| compound | symmetry | system | functional | result |
|---|---|---|---|---|
| NiZn3 | Fm-3m | - | r2SCAN | spectrally averaged (700–1350 nm) volume-normalised absorption of a small nanosphere in water 5.9 μm² per μm³; spectrally averaged (400–700 nm) volume-normalised absorption of a small nanosphere in water 15.7 μm² per μm³ |
| BaAgO2 | P42/mmc | - | r2SCAN | spectrally averaged (700–1350 nm) volume-normalised absorption of a small nanosphere in water 12.8 μm² per μm³; spectrally averaged (400–700 nm) volume-normalised absorption of a small nanosphere in water 21.6 μm² per μm³ |
| LiNiSb | P-43m | - | r2SCAN | spectrally averaged (700–1350 nm) volume-normalised absorption of a small nanosphere in water 6.9 μm² per μm³; spectrally averaged (400–700 nm) volume-normalised absorption of a small nanosphere in water 32.0 μm² per μm³ |
| LiNiAs | Pnma | - | r2SCAN | spectrally averaged (700–1350 nm) volume-normalised absorption of a small nanosphere in water 5.5 μm² per μm³; spectrally averaged (400–700 nm) volume-normalised absorption of a small nanosphere in water 28.9 μm² per μm³ |
| NbPdSi | Pnma | - | r²SCAN+rVV10 | spectrally averaged (700–1350 nm) volume-normalised absorption of a small nanosphere in water 4.2 μm² per μm³; spectrally averaged (400–700 nm) volume-normalised absorption of a small nanosphere in water 13.0 μm² per μm³ |
| Nb2In7C | R-3m | - | r2SCAN | spectrally averaged (700–1350 nm) volume-normalised absorption of a small nanosphere in water 1.8 μm² per μm³; spectrally averaged (400–700 nm) volume-normalised absorption of a small nanosphere in water 7.3 μm² per μm³ |
| ScNiSi3 | Cmmm | - | r2SCAN | spectrally averaged (700–1350 nm) volume-normalised absorption of a small nanosphere in water 5.0 μm² per μm³; spectrally averaged (400–700 nm) volume-normalised absorption of a small nanosphere in water 11.6 μm² per μm³ |
| WRePt | P-6m2 | wavelength: 633, thickness: 10 | PBEsol | spectrally averaged (700–1350 nm) volume-normalised absorption of a small nanosphere in water 3.3 μm² per μm³; mean imaginary relative permittivity ε″ due to interband transitions in the 800–2500 nm range 58.4 |
| CaLuNi2As2 | P63/mmc | - | r2SCAN | spectrally averaged (700–1350 nm) volume-normalised absorption of a small nanosphere in water 10.2 μm² per μm³; spectrally averaged (400–700 nm) volume-normalised absorption of a small nanosphere in water 23.1 μm² per μm³ |
| LuCd2Sn | P4/mmm | - | r²SCAN+rVV10 | spectrally averaged (700–1350 nm) volume-normalised absorption of a small nanosphere in water 3.4 μm² per μm³; spectrally averaged (400–700 nm) volume-normalised absorption of a small nanosphere in water 14.7 μm² per μm³ |
| Ta2W5Ru | P4/mmm | wavelength: 633, thickness: 10 | PBE | spectrally averaged (700–1350 nm) volume-normalised absorption of a small nanosphere in water 3.7 μm² per μm³; mean imaginary relative permittivity ε″ due to interband transitions in the 800–2500 nm range 58.5 |
| LuMgPdPt | F-43m | - | r2SCAN | spectrally averaged (700–1350 nm) volume-normalised absorption of a small nanosphere in water 3.0 μm² per μm³; spectrally averaged (400–700 nm) volume-normalised absorption of a small nanosphere in water 39.1 μm² per μm³ |
| Pd2Te4Se3 | P3m1 | - | r²SCAN+rVV10 | spectrally averaged (700–1350 nm) volume-normalised absorption of a small nanosphere in water 3.0 μm² per μm³; spectrally averaged (400–700 nm) volume-normalised absorption of a small nanosphere in water 11.8 μm² per μm³ |
| ScRh6Ir | Fm-3m | - | r2SCAN | spectrally averaged (700–1350 nm) volume-normalised absorption of a small nanosphere in water 1.8 μm² per μm³; spectrally averaged (400–700 nm) volume-normalised absorption of a small nanosphere in water 10.6 μm² per μm³ |
| tin antimonide (SnSb) | P-3m1 | - | r²SCAN+rVV10 | spectrally averaged (700–1350 nm) volume-normalised absorption of a small nanosphere in water 1.2 μm² per μm³; spectrally averaged (400–700 nm) volume-normalised absorption of a small nanosphere in water 5.1 μm² per μm³ |
| LuNiIn4 | Cmcm | - | r2SCAN | spectrally averaged (700–1350 nm) volume-normalised absorption of a small nanosphere in water 3.6 μm² per μm³; spectrally averaged (400–700 nm) volume-normalised absorption of a small nanosphere in water 11.3 μm² per μm³ |
| Au4Sn5 | R3m | - | r²SCAN+rVV10 | spectrally averaged (700–1350 nm) volume-normalised absorption of a small nanosphere in water 2.2 μm² per μm³; spectrally averaged (400–700 nm) volume-normalised absorption of a small nanosphere in water 8.6 μm² per μm³ |
| Pd2SnTe3Se3 | R3 | - | r²SCAN+rVV10 | spectrally averaged (700–1350 nm) volume-normalised absorption of a small nanosphere in water 3.0 μm² per μm³; spectrally averaged (400–700 nm) volume-normalised absorption of a small nanosphere in water 16.1 μm² per μm³ |
| Ba2Pd4Sb2Se | P-3m1 | - | r2SCAN | spectrally averaged (700–1350 nm) volume-normalised absorption of a small nanosphere in water 8.5 μm² per μm³; spectrally averaged (400–700 nm) volume-normalised absorption of a small nanosphere in water 26.2 μm² per μm³ |
| ZrNbP | Pnma | - | r2SCAN | spectrally averaged (700–1350 nm) volume-normalised absorption of a small nanosphere in water 4.6 μm² per μm³; spectrally averaged (400–700 nm) volume-normalised absorption of a small nanosphere in water 13.3 μm² per μm³ |
| perovskite-type LuRh3B | - | - | r²SCAN+rVV10 | spectrally averaged (700–1350 nm) volume-normalised absorption of a small nanosphere in water 3.7 μm² per μm³; spectrally averaged (400–700 nm) volume-normalised absorption of a small nanosphere in water 10.0 μm² per μm³ |
| SrPtIn | Pnma | - | r2SCAN | spectrally averaged (700–1350 nm) volume-normalised absorption of a small nanosphere in water 7.2 μm² per μm³; spectrally averaged (400–700 nm) volume-normalised absorption of a small nanosphere in water 21.4 μm² per μm³ |
| CaIn7Sn | Fmm2 | wavelength: 633, thickness: 10 | PBEsol | spectrally averaged (700–1350 nm) volume-normalised absorption of a small nanosphere in water 1.4 μm² per μm³; mean imaginary relative permittivity ε″ due to interband transitions in the 800–2500 nm range 86.1 |
| Zr2NbAu | P4_2/mmc | wavelength: 633, thickness: 10 | r2SCAN | spectrally averaged (700–1350 nm) volume-normalised absorption of a small nanosphere in water 2.6 μm² per μm³; mean imaginary relative permittivity ε″ due to interband transitions in the 800–2500 nm range 64.2 |